Relaxed structures from a DFT study of (CH3)2NNH2 adsorbed on Rh(111) precovered with 3.0 CH2CHCH2 per nm²

They can include metastable forms and reference structures, such as a clean host or a free molecule. Learned potentials proposed many of the starting structures, and made any amorphous part.

A slab (C11H23N2Rh64), relaxed in rev-vdW-DF2 with the first 32 atoms held:
100
Lattice="10.7803 0 0 -5.3901 9.336 0 0 0 25" pbc="T T F"
Rh 0 1.556 6
Rh 2.695 1.556 6
Rh 5.39 1.556 6
Rh 8.085 1.556 6
Rh -1.347 3.89 6
Rh 1.347 3.89 6
Rh 4.043 3.89 6
Rh 6.738 3.89 6
Rh -2.695 6.224 6
Rh 0 6.224 6
Rh 2.695 6.224 6
Rh 5.39 6.224 6
Rh -4.043 8.558 6
Rh -1.348 8.558 6
Rh 1.348 8.558 6
Rh 4.043 8.558 6
Rh 1.347 0.778 8.2
Rh 4.043 0.778 8.2
Rh 6.738 0.778 8.2
Rh 9.433 0.778 8.2
Rh 0 3.112 8.2
Rh 2.695 3.112 8.2
Rh 5.39 3.112 8.2
Rh 8.085 3.112 8.2
Rh -1.347 5.446 8.2
Rh 1.347 5.446 8.2
Rh 4.043 5.446 8.2
Rh 6.738 5.446 8.2
Rh -2.695 7.78 8.2
Rh 0 7.78 8.2
Rh 2.695 7.78 8.2
Rh 5.39 7.78 8.2
Rh 1.344 2.328 10.331
Rh 5.393 0.001 10.389
Rh 4.047 2.343 10.403
Rh 6.73 2.328 10.358
Rh 9.412 2.345 10.379
Rh -2.699 4.675 10.386
Rh -0.019 4.673 10.36
Rh 2.685 4.676 10.359
Rh 5.379 4.677 10.368
Rh -4.037 7.012 10.393
Rh -1.351 7.003 10.354
Rh 1.349 7.016 10.413
Rh 4.034 7.015 10.386
Rh -2.704 9.325 10.366
Rh 2.692 9.327 10.405
Rh 5.379 9.324 10.383
Rh -0.008 1.587 12.484
Rh 2.676 1.566 12.491
Rh 8.08 1.571 12.499
Rh 1.325 3.862 12.475
Rh 6.707 3.886 12.498
Rh 0.001 6.218 12.495
Rh 5.408 6.215 12.489
Rh -1.377 8.549 12.492
Rh 5.371 1.559 12.617
Rh 4.018 3.889 12.636
Rh -2.691 6.209 12.646
Rh 2.705 6.207 12.583
Rh 4.063 8.578 12.644
Rh -1.35 3.878 12.742
Rh -4.033 8.585 12.74
Rh 1.317 8.55 12.767
N 2.837 5.671 14.621
C 6.576 0.291 14.733
C 5.511 1.283 14.685
C -1.324 4.88 14.72
C -2.409 5.861 14.708
C 4.542 8.784 14.693
C -1.51 3.473 14.83
N 3.613 4.428 14.823
C 0.941 8.23 14.838
C 5.936 8.333 14.759
C -3.725 9.21 14.773
H 1.484 0.944 14.924
H -0.315 5.277 14.906
H 1.872 5.502 14.934
H 9.806 0.507 14.967
H 7.581 0.656 14.971
H 1.867 3.273 14.99
H 5.398 5.493 14.982
H -0.085 7.902 15.044
H 4.542 0.921 15.059
H 5.802 2.246 15.118
H 8.275 3.097 15.095
H 7.434 5.462 15.119
H 6.116 7.302 15.071
H -0.682 2.853 15.189
H 3.252 6.412 15.207
H -2.144 6.825 15.162
H -2.771 8.852 15.171
H 1.703 7.628 15.336
H 3.838 8.167 15.275
C 2.779 3.474 15.579
C 4.812 4.791 15.593
H 3.338 2.537 15.687
H 5.412 3.894 15.767
H 2.527 3.882 16.577
H 4.532 5.242 16.567

A slab (C11H23N2Rh64), relaxed in rev-vdW-DF2 with the first 32 atoms held:
100
Lattice="10.7803 0 0 -5.3901 9.336 0 0 0 25" pbc="T T F"
Rh 0 1.556 6
Rh 2.695 1.556 6
Rh 5.39 1.556 6
Rh 8.085 1.556 6
Rh -1.347 3.89 6
Rh 1.347 3.89 6
Rh 4.043 3.89 6
Rh 6.738 3.89 6
Rh -2.695 6.224 6
Rh 0 6.224 6
Rh 2.695 6.224 6
Rh 5.39 6.224 6
Rh -4.043 8.558 6
Rh -1.348 8.558 6
Rh 1.348 8.558 6
Rh 4.043 8.558 6
Rh 1.347 0.778 8.2
Rh 4.043 0.778 8.2
Rh 6.738 0.778 8.2
Rh 9.433 0.778 8.2
Rh 0 3.112 8.2
Rh 2.695 3.112 8.2
Rh 5.39 3.112 8.2
Rh 8.085 3.112 8.2
Rh -1.347 5.446 8.2
Rh 1.347 5.446 8.2
Rh 4.043 5.446 8.2
Rh 6.738 5.446 8.2
Rh -2.695 7.78 8.2
Rh 0 7.78 8.2
Rh 2.695 7.78 8.2
Rh 5.39 7.78 8.2
Rh 1.344 2.328 10.331
Rh 5.393 0.001 10.39
Rh 4.047 2.343 10.403
Rh 6.73 2.328 10.359
Rh 9.413 2.345 10.379
Rh -2.699 4.675 10.386
Rh -0.019 4.673 10.36
Rh 2.685 4.676 10.359
Rh 5.379 4.677 10.368
Rh -4.037 7.012 10.393
Rh -1.351 7.003 10.354
Rh 1.349 7.016 10.413
Rh 4.034 7.015 10.386
Rh -2.704 9.325 10.366
Rh 2.692 9.327 10.405
Rh 5.379 9.324 10.383
Rh -0.008 1.587 12.484
Rh 2.677 1.565 12.491
Rh 8.08 1.57 12.499
Rh 1.324 3.861 12.475
Rh 6.708 3.886 12.497
Rh 0.001 6.217 12.496
Rh 5.408 6.215 12.489
Rh -1.376 8.548 12.491
Rh 5.372 1.558 12.618
Rh 4.018 3.887 12.634
Rh -2.691 6.209 12.645
Rh 2.707 6.208 12.584
Rh 4.064 8.577 12.644
Rh -1.35 3.878 12.742
Rh -4.033 8.585 12.74
Rh 1.318 8.55 12.767
N 2.823 5.654 14.623
C 6.578 0.288 14.733
C 5.513 1.28 14.685
C -1.326 4.882 14.72
C -2.412 5.862 14.708
C 4.544 8.776 14.694
C -1.51 3.474 14.831
N 3.618 4.425 14.822
C 0.941 8.227 14.836
C 5.941 8.336 14.761
C -3.727 9.222 14.771
H 1.474 0.955 14.918
H -0.318 5.28 14.908
H 1.852 5.455 14.898
H 9.798 0.497 14.973
H 7.583 0.651 14.974
H 1.896 3.24 15.017
H 5.379 5.532 14.954
H -0.086 7.9 15.042
H 4.544 0.915 15.056
H 5.802 2.242 15.123
H 8.275 3.098 15.095
H 7.431 5.463 15.117
H 6.13 7.308 15.076
H -0.683 2.855 15.19
H 3.2 6.39 15.239
H -2.148 6.827 15.162
H -2.77 8.872 15.169
H 1.701 7.623 15.334
H 3.844 8.147 15.269
C 2.81 3.462 15.595
C 4.822 4.813 15.572
H 3.388 2.538 15.706
H 5.448 3.93 15.727
H 2.56 3.875 16.592
H 4.55 5.252 16.553

A slab (C11H23N2Rh64), relaxed in rev-vdW-DF2 with the first 32 atoms held:
100
Lattice="10.7803 0 0 -5.3901 9.336 0 0 0 25" pbc="T T F"
Rh 0 1.556 6
Rh 2.695 1.556 6
Rh 5.39 1.556 6
Rh 8.085 1.556 6
Rh -1.347 3.89 6
Rh 1.347 3.89 6
Rh 4.043 3.89 6
Rh 6.738 3.89 6
Rh -2.695 6.224 6
Rh 0 6.224 6
Rh 2.695 6.224 6
Rh 5.39 6.224 6
Rh -4.043 8.558 6
Rh -1.348 8.558 6
Rh 1.348 8.558 6
Rh 4.043 8.558 6
Rh 1.347 0.778 8.2
Rh 4.043 0.778 8.2
Rh 6.738 0.778 8.2
Rh 9.433 0.778 8.2
Rh 0 3.112 8.2
Rh 2.695 3.112 8.2
Rh 5.39 3.112 8.2
Rh 8.085 3.112 8.2
Rh -1.347 5.446 8.2
Rh 1.347 5.446 8.2
Rh 4.043 5.446 8.2
Rh 6.738 5.446 8.2
Rh -2.695 7.78 8.2
Rh 0 7.78 8.2
Rh 2.695 7.78 8.2
Rh 5.39 7.78 8.2
Rh -0.011 4.671 10.336
Rh 0 0.01 10.385
Rh 5.379 0.004 10.398
Rh 8.078 0.014 10.364
Rh 1.344 2.33 10.367
Rh 4.051 2.336 10.373
Rh 6.732 2.333 10.387
Rh 9.423 2.328 10.407
Rh -2.703 4.682 10.371
Rh 2.698 4.681 10.363
Rh 5.391 4.678 10.355
Rh -1.362 7.01 10.381
Rh 1.357 7.013 10.38
Rh 4.037 7.003 10.387
Rh 6.726 6.995 10.395
Rh -2.694 9.322 10.358
Rh 2.685 1.554 12.487
Rh -1.348 3.895 12.498
Rh 1.325 3.898 12.488
Rh 4.015 3.888 12.489
Rh 6.723 3.92 12.493
Rh 0.012 6.203 12.493
Rh -4.073 8.562 12.502
Rh 1.345 8.561 12.504
Rh 4.029 8.599 12.51
Rh 5.349 6.232 12.643
Rh -1.356 8.533 12.621
Rh 0.027 1.579 12.693
Rh 5.349 1.574 12.714
Rh 8.061 1.574 12.662
Rh -2.697 6.206 12.728
Rh 2.663 6.233 12.74
C 6.151 1.232 14.722
C 7.497 1.781 14.691
C 3.48 5.692 14.717
C 4.877 6.124 14.702
C -2.56 7.119 14.735
C -1.429 8.041 14.676
H 9.701 0.129 14.8
C 4.997 2.056 14.772
C -2.408 5.707 14.794
C 2.365 6.571 14.829
H 2.124 0.675 14.902
N 0.247 1.618 14.946
H 7.509 2.855 14.937
H 3.296 4.624 14.898
H -0.472 7.569 14.948
H 6.053 0.174 14.987
H 5.136 3.121 14.99
H -1.406 5.314 14.988
H -3.539 7.54 14.989
H 2.16 2.458 15.065
H 5.567 5.393 15.145
H 5.027 7.127 15.124
H 2.541 7.617 15.104
H 4.072 1.636 15.158
H -1.344 2.99 15.232
H 0.288 3.696 15.191
H 7.56 5.094 15.189
H 1.41 6.166 15.178
H -1.574 8.978 15.226
H 8.207 1.224 15.31
C 1.649 1.542 15.386
N 10.347 0.462 15.542
C -0.313 2.849 15.553
H -5.111 9.059 15.592
H 1.692 1.446 16.489
H -0.264 2.772 16.653

A slab (C11H23N2Rh64), relaxed in rev-vdW-DF2 with the first 32 atoms held:
100
Lattice="10.7803 0 0 -5.3901 9.336 0 0 0 25" pbc="T T F"
Rh 0 1.556 6
Rh 2.695 1.556 6
Rh 5.39 1.556 6
Rh 8.085 1.556 6
Rh -1.347 3.89 6
Rh 1.347 3.89 6
Rh 4.043 3.89 6
Rh 6.738 3.89 6
Rh -2.695 6.224 6
Rh 0 6.224 6
Rh 2.695 6.224 6
Rh 5.39 6.224 6
Rh -4.043 8.558 6
Rh -1.348 8.558 6
Rh 1.348 8.558 6
Rh 4.043 8.558 6
Rh 1.347 0.778 8.2
Rh 4.043 0.778 8.2
Rh 6.738 0.778 8.2
Rh 9.433 0.778 8.2
Rh 0 3.112 8.2
Rh 2.695 3.112 8.2
Rh 5.39 3.112 8.2
Rh 8.085 3.112 8.2
Rh -1.347 5.446 8.2
Rh 1.347 5.446 8.2
Rh 4.043 5.446 8.2
Rh 6.738 5.446 8.2
Rh -2.695 7.78 8.2
Rh 0 7.78 8.2
Rh 2.695 7.78 8.2
Rh 5.39 7.78 8.2
Rh -0.009 4.671 10.337
Rh 0.002 0.006 10.386
Rh 5.379 0.002 10.397
Rh 8.077 0.011 10.357
Rh 1.344 2.329 10.37
Rh 4.053 2.333 10.377
Rh 6.732 2.333 10.384
Rh 9.427 2.329 10.404
Rh -2.703 4.682 10.371
Rh 2.699 4.681 10.364
Rh 5.39 4.678 10.356
Rh -1.361 7.009 10.382
Rh 1.358 7.012 10.38
Rh 4.038 7.003 10.389
Rh 6.728 6.993 10.396
Rh -2.693 9.321 10.359
Rh 2.687 1.551 12.489
Rh -1.343 3.894 12.501
Rh 1.326 3.898 12.49
Rh 4.017 3.885 12.49
Rh 6.722 3.917 12.493
Rh 0.014 6.201 12.493
Rh -4.074 8.561 12.505
Rh 1.346 8.557 12.501
Rh 4.028 8.594 12.506
Rh 8.064 1.576 12.62
Rh 5.353 6.228 12.648
Rh -1.355 8.53 12.622
Rh 0.016 1.577 12.693
Rh 5.354 1.573 12.718
Rh -2.696 6.204 12.727
Rh 2.668 6.234 12.744
C 6.234 1.179 14.712
C 7.579 1.72 14.665
C 3.488 5.686 14.723
C 4.9 6.072 14.708
C -2.545 7.099 14.74
C -1.406 8.013 14.673
C 5.079 2.003 14.794
C -2.402 5.686 14.789
C 2.406 6.605 14.832
H 6.133 0.114 14.946
H 2.152 0.628 14.862
H 7.615 2.783 14.949
H 3.269 4.625 14.905
H -0.45 7.531 14.93
H 5.144 9.042 14.862
N 0.301 1.609 15.014
H 2.24 2.419 14.956
H 5.222 3.066 15.024
H -1.402 5.281 14.972
H -3.517 7.53 15.006
H 5.566 5.303 15.122
H 2.626 7.648 15.091
H 8.349 1.113 15.155
H 4.162 1.579 15.196
H 7.563 5.075 15.183
H 1.44 6.238 15.192
H 5.093 7.051 15.167
H -1.536 8.947 15.232
C 1.731 1.523 15.343
H 0.335 3.686 15.264
H -1.284 2.945 15.425
N 10.387 0.457 15.556
C -0.226 2.826 15.659
H 0.07 0.181 16.437
H 1.866 1.464 16.444
H -0.091 2.763 16.757

A slab (C11H23N2Rh64), relaxed in rev-vdW-DF2 with the first 32 atoms held:
100
Lattice="10.7803 0 0 -5.3901 9.336 0 0 0 25" pbc="T T F"
Rh 0 1.556 6
Rh 2.695 1.556 6
Rh 5.39 1.556 6
Rh 8.085 1.556 6
Rh -1.347 3.89 6
Rh 1.347 3.89 6
Rh 4.043 3.89 6
Rh 6.738 3.89 6
Rh -2.695 6.224 6
Rh 0 6.224 6
Rh 2.695 6.224 6
Rh 5.39 6.224 6
Rh -4.043 8.558 6
Rh -1.348 8.558 6
Rh 1.348 8.558 6
Rh 4.043 8.558 6
Rh 1.347 0.778 8.2
Rh 4.043 0.778 8.2
Rh 6.738 0.778 8.2
Rh 9.433 0.778 8.2
Rh 0 3.112 8.2
Rh 2.695 3.112 8.2
Rh 5.39 3.112 8.2
Rh 8.085 3.112 8.2
Rh -1.347 5.446 8.2
Rh 1.347 5.446 8.2
Rh 4.043 5.446 8.2
Rh 6.738 5.446 8.2
Rh -2.695 7.78 8.2
Rh 0 7.78 8.2
Rh 2.695 7.78 8.2
Rh 5.39 7.78 8.2
Rh 1.344 2.328 10.331
Rh 5.393 0.001 10.39
Rh 4.047 2.343 10.404
Rh 6.73 2.328 10.358
Rh 9.413 2.345 10.379
Rh -2.699 4.675 10.386
Rh -0.019 4.673 10.36
Rh 2.685 4.676 10.359
Rh 5.379 4.677 10.368
Rh -4.037 7.012 10.393
Rh -1.351 7.003 10.354
Rh 1.349 7.016 10.413
Rh 4.034 7.015 10.386
Rh -2.704 9.325 10.366
Rh 2.693 9.327 10.405
Rh 5.38 9.324 10.383
Rh -0.008 1.587 12.483
Rh 2.677 1.566 12.491
Rh 8.081 1.57 12.499
Rh 1.325 3.861 12.476
Rh 6.708 3.886 12.497
Rh 0.001 6.217 12.495
Rh 5.408 6.216 12.489
Rh -1.376 8.549 12.492
Rh 5.372 1.559 12.618
Rh 4.018 3.888 12.635
Rh -2.69 6.209 12.645
Rh 2.706 6.208 12.584
Rh 4.065 8.577 12.644
Rh -1.35 3.878 12.742
Rh -4.032 8.585 12.74
Rh 1.318 8.55 12.766
N 2.831 5.663 14.622
C 6.58 0.289 14.732
C 5.518 1.284 14.685
C -1.327 4.88 14.72
C -2.411 5.862 14.708
C 4.545 8.78 14.694
C -1.513 3.473 14.831
N 3.619 4.428 14.821
C 0.941 8.228 14.836
C 5.941 8.337 14.761
C -3.725 9.22 14.771
H 1.479 0.954 14.918
H -0.318 5.276 14.908
H 1.862 5.474 14.913
H 9.802 0.502 14.971
H 7.586 0.65 14.972
H 1.889 3.255 15.013
H 5.389 5.521 14.955
H -0.086 7.902 15.042
H 4.548 0.923 15.06
H 5.812 2.245 15.119
H 8.272 3.097 15.094
H 7.431 5.465 15.118
H 6.127 7.309 15.076
H -0.686 2.853 15.191
H 3.223 6.4 15.225
H -2.144 6.827 15.161
H -2.769 8.868 15.17
H 1.7 7.623 15.334
H 3.844 8.155 15.27
C 2.804 3.469 15.592
C 4.824 4.808 15.574
H 3.375 2.54 15.701
H 5.443 3.92 15.735
H 2.557 3.882 16.589
H 4.552 5.252 16.553

A slab (C9H15Rh64), relaxed in rev-vdW-DF2 with the first 32 atoms held:
88
Lattice="10.7803 0 0 -5.3901 9.336 0 0 0 25" pbc="T T F"
Rh 0 1.556 6
Rh 2.695 1.556 6
Rh 5.39 1.556 6
Rh 8.085 1.556 6
Rh -1.347 3.89 6
Rh 1.347 3.89 6
Rh 4.043 3.89 6
Rh 6.738 3.89 6
Rh -2.695 6.224 6
Rh 0 6.224 6
Rh 2.695 6.224 6
Rh 5.39 6.224 6
Rh -4.043 8.558 6
Rh -1.348 8.558 6
Rh 1.348 8.558 6
Rh 4.043 8.558 6
Rh 1.347 0.778 8.2
Rh 4.043 0.778 8.2
Rh 6.738 0.778 8.2
Rh 9.433 0.778 8.2
Rh 0 3.112 8.2
Rh 2.695 3.112 8.2
Rh 5.39 3.112 8.2
Rh 8.085 3.112 8.2
Rh -1.347 5.446 8.2
Rh 1.347 5.446 8.2
Rh 4.043 5.446 8.2
Rh 6.738 5.446 8.2
Rh -2.695 7.78 8.2
Rh 0 7.78 8.2
Rh 2.695 7.78 8.2
Rh 5.39 7.78 8.2
Rh 1.342 2.332 10.347
Rh 5.388 0.002 10.389
Rh 4.048 2.322 10.374
Rh 6.733 2.326 10.361
Rh 9.417 2.344 10.381
Rh -2.693 4.674 10.388
Rh -0.015 4.67 10.371
Rh 2.688 4.682 10.36
Rh 5.395 4.681 10.354
Rh -4.034 7.01 10.399
Rh -1.356 7.002 10.361
Rh 1.335 7.026 10.392
Rh 4.044 7.021 10.366
Rh -2.708 9.325 10.374
Rh 2.694 9.33 10.398
Rh 5.381 9.328 10.387
Rh -0.001 1.589 12.494
Rh 2.682 1.578 12.505
Rh 8.083 1.571 12.5
Rh 1.372 3.889 12.514
Rh 4.029 3.902 12.52
Rh 6.692 3.889 12.504
Rh 0.015 6.218 12.502
Rh 2.696 6.22 12.518
Rh 5.375 6.201 12.509
Rh -1.383 8.553 12.498
Rh 5.364 1.566 12.632
Rh -2.692 6.203 12.635
Rh 4.051 8.564 12.631
Rh -1.341 3.876 12.718
Rh -4.043 8.582 12.719
Rh 1.315 8.555 12.729
C 6.563 0.277 14.741
C 5.492 1.266 14.709
C -1.342 4.871 14.713
C -2.474 5.793 14.698
C 5.874 8.213 14.738
C 4.485 8.658 14.696
C -1.465 3.457 14.813
C 0.961 8.208 14.81
C -3.791 9.094 14.792
H -0.348 5.304 14.896
H 9.73 0.362 15.024
H 7.57 0.65 14.959
H 1.419 0.823 14.98
H 7.364 5.346 15.047
H 6.04 7.157 14.978
H -0.059 7.857 15.01
H 4.514 0.905 15.056
H 5.75 2.243 15.14
H 8.339 3.038 15.08
H -0.604 2.879 15.16
H -2.269 6.76 15.177
H 1.743 7.563 15.217
H 3.784 7.963 15.175
H -2.837 8.728 15.178
